First-principles data

| crystal | symmetry | case | theory | remark | result |
|---|---|---|---|---|---|
| Si(001)-(2×1):H surface (termination intact outside the sites involved) | - | band of the antisymmetric deformation of SiH3 bonded to Ge (4 modes per cell) at the reacting site after the step Si2H6(g) → SiH3* + SiH3* (at neighbouring atoms of two dimers in one row (bare Ge and bare Ge)), lateral cell size 2.4 nm² | r2SCAN+rVV10 | the product may have lower forms | intensity-weighted band centre (harmonic) 935 cm^-1; harmonic wavenumber after deuteration (H → D) 670 cm^-1 |
| α-cristobalite SiO2(101) with 4.9 single silanols per nm² | - | loss peak (mostly the O-H stretch of OH bonded to Si) in the infrared difference spectrum (after less before, reacting groups only, field normal to the surface, 20 cm-1 line width) of the step O-H* + SiH2I2 → O-SiH2I* + HI, 1.6 nm² cell | r2SCAN+rVV10 | such values missed their lab check in r2SCAN+rVV10; the product may have lower forms | band position (harmonic approximation) 3773 cm^-1 |
| beta-Si3N4 | P63/m, hexagonal | nitrogen-on-silicon antisite (N(Si)), charge -3, C1 symmetry, local vibrational mode: the only one found about its light atoms, in a phonon gap | HSE06 at r2SCAN's lattice | its lab check passed, but had no case like this; further local modes may be missing; may lie within the host's longitudinal optical band | harmonic wavenumber ν̃ 788 cm^-1 |
| GaN(0001), with NH2 on three in four of the top Ga atoms and NH3 on the rest | - | band of the rock of NH2 bonded to Ga (mixed with the rock of NH3 bonded to Ga; wag of NH2 bonded to Ga; the highest in wavenumber of 3 such; one mode per cell), 1.0 nm² cell | r2SCAN+rVV10 | the slab has an unscreened polarization field | band position (harmonic approximation) 913 cm^-1; harmonic wavenumber after deuteration (H → D) 676 cm^-1 |
| (-111) facet of monoclinic HfO2 hydroxylated to 2.3 terminal and 2.3 bridging OH sites per nm² | - | band of the Si-O stretch of O bonded to Hf and Si (mixed with the skeletal bend at Si bonded to three C and O; bend of OH bonded to two Hf; one mode per cell) at the reacting site after the step O-H* + SiMe3Cl → O-SiMe3* + HCl, lateral cell size 1.3 nm² | r2SCAN+rVV10 | such values missed their lab check in r2SCAN+rVV10; the product may have lower forms | band position (harmonic approximation) 953 cm^-1; harmonic wavenumber after deuteration (H → D) 949 cm^-1 |
| hydroxylated α-Al2O3(0001), with 15.3 bridging OH per nm² | - | band of the O-H stretch of hydrogen-bonded OH bonded to two Al (one mode per cell) at the reacting site before the step O-MoF5* + H2O → O-MoF4(OH)* + HF (earlier: MoF6 binds at O-H and loses F as HF), 1.4 nm² cell | rev-vdW-DF2 | such values missed their lab check in r2SCAN+rVV10 | band position (harmonic approximation) 3690 cm^-1 |
| diamond-cubic Ge | Fd-3m, cubic | indium–hydrogen defect pair (In(Ge)–H(i)), at the measured lattice, charge 0, Cs symmetry, local vibrational mode: the 2nd highest of 3 | hybrid DFT (HSE06) | the cell may be too small | ω_harm (64-site cell, 1 k-point) 707 cm^-1 |
| 4H-SiC | - | aluminum–carbon defect pair (Al(Si)–C(Si)), 4H polytype, charge -1, C1 symmetry, local vibrational mode: the 3rd highest of 3, mostly of atoms other than the defect's C, in a phonon gap | HSE06 at r2SCAN's lattice | its lab check passed, but had no case like this | harmonic wavenumber ν̃ 698 cm^-1 |